{"formula": "In₂Cu₂BaSe₅", "sg": "P222₁, no. 17", "xc": "HSEsol", "net magnetic moment [μB per atom]": 0.00}